According to MACE-MPA-0 (machine-learned potential), Sr2LaFeO6 (No. 225) (remark: not the ground state) has a Voigt–Reuss–Hill shear modulus of 38.61 GPa, a VRH-averaged elastic modulus E of 104.0 GPa, a single-crystal elastic constant C11 of 199.7 GPa, a single-crystal elastic constant C12 of 69.48 GPa, a single-crystal elastic constant C44 of 26.82 GPa and a max. Γ phonon freq. (computed cell) of 605.9 cm⁻¹. At the PET-OMAD-S (machine-learned potential) level, a (001)-oriented Ti3MoC3 surface (No. 63) (10.7 Å slab) shows a surface formation energy of 2.01 J m⁻². According to HISS, a (11-20)-oriented Y2PtTe surface (No. 166) (10.2 Å slab) has an average DOS within approximately ±0.2 eV of the Fermi level of 0.399 states/eV per atom. According to HSE06, V2RhGa (No. 139) has an average DOS within approximately ±0.2 eV of the Fermi level of 0.336 states/eV per atom. At the HSE06 level, a substitutional aluminum impurity at the gallium site in GeGa2O4 (No. 40) (1 out of 12) shows a length of lattice vector a of 8.300 Å, a lattice constant b of 9.859 Å, a lattice constant c of 5.082 Å, an average nearest-neighbor distance at the 4-coordinate dopant site of 1.768 Å and a relative change in volume per atom of -0.579 %. According to PET-OMAD-S (machine-learned potential), HfZr7N4 (P3m1) has a Voigt–Reuss–Hill shear modulus of 75.24 GPa, a VRH-averaged elastic modulus E of 192.5 GPa, a max. Γ phonon freq. (computed cell) of 521.3 cm⁻¹, a mixing energy relative to Hf2N and Zr2N in the P-3m1 structure of -1.372 meV/atom, a Poisson's ratio from the Hill-averaged bulk and shear moduli of 0.280 and a longitudinal wave velocity of the polycrystalline aggregate of 5.675 km/s. At the PBEsol level, a (010)-oriented Hf2TiMoN2 surface (No. 38) (11.2 Å slab) shows a surface formation energy of 2.69 J m⁻². At the PBEsol level, a neutral manganese-site vacancy in MnAl5 (No. 182) (36-atom supercell) shows an average DOS within approximately ±0.4 eV of the Fermi level of 0.421 states/eV per atom, a total spin magnetic moment of the cell of 0.002 μB and a maximum spin magnetic moment on a single atom of 0.002 μB. According to r2SCAN, a (110)-oriented full-Heusler Ba2AuSb surface (14.3 Å slab) has an EA of 2.45 eV. At the HISS level, a (010)-oriented MnFe2Ga surface (No. 71) (6.0 Å slab) shows a computed bandgap energy of 0.00 eV. At the optB88-vdW level, a substitutional nickel impurity at the cobalt site in TiCoSi (No. 189) (1 out of 9) (remark: doubtful: it includes the strain energy of another functional's geometry) shows a ΔE_sub of -0.03 eV. At the HSE06 level, Ca4Zn2N2BiSb (No. 6) shows an average electron effective mass of 0.70 m_0. According to r2SCAN, the (010) surface of BiMnSe3 (P21/m) (3.6 Å film) (remark: doubtful: it includes the strain energy of another functional's geometry) has a surface formation energy of 0.18 J m⁻². According to LDA, a (100)-oriented Mg2ScZn surface (No. 139) (6.8 Å slab) has an E_vac − E_F of 3.83 eV. According to HSE06, Mg2Hg4S2TeSe3 (No. 1) has a Voigt–Reuss–Hill shear modulus of 16.78 GPa, a VRH-averaged elastic modulus E of 45.27 GPa, a mixing energy relative to MgHg2STe2 and MgHg2SSe2 in the Cm structure of -1.533 meV/atom, a Poisson's ratio from the Hill-averaged bulk and shear moduli of 0.348, a longitudinal wave velocity of the polycrystalline aggregate of 3.384 km/s and a v_t (polycrystal) of 1.632 km/s. According to r2SCAN+D3(BJ), a substitutional zinc impurity at the cadmium site (site 3 of 5) in MgCd5S4Te2 (No. 8) (1 out of 15) has a ΔE_sub of -0.20 eV. According to PBEsol, a (101)-oriented BaIn2Te4 surface (No. 125) (5.4 Å slab) has an EA of 3.58 eV. At the PBEsol+SOC level, a (11-20)-oriented ordered MgS0.5Te0.5 surface (No. 160) (8.5 Å slab) shows an EA of 3.34 eV. According to EAM (force field), a (100)-oriented Ag5Cu4 surface (No. 42) (7.8 Å slab) has a surface formation energy of 1.05 J m⁻². According to r2SCAN, Cs3RbGd4Se8 (R-3m) has a volume per atom of 32.9 Å3/atom. According to PET-OMat-S+D3(BJ) (machine-learned potential), a substitutional zirconium impurity at the magnesium site in gamma-Mg2SiO4 (1 out of 8) has a ΔE_sub of 2.91 eV. At the AM05 level, a substitutional vanadium impurity at the titanium site (site 1 of 2) in La2Ti2SiO9 (No. 12) (1 out of 4) (remark: doubtful) shows a total spin magnetic moment of the cell of 1 μB. At the HSE12s level, a neutral phosphorus-site vacancy (site 2 of 2) in ZrP (No. 160) (28-atom supercell) shows an average DOS within approximately ±0.4 eV of the Fermi level of 0.302 states/eV per atom. At the WC level, a (110)-oriented Au3Cu2 surface (No. 139) (8.0 Å slab) shows an average DOS within approximately ±0.2 eV of the Fermi level of 0.300 states/eV per atom.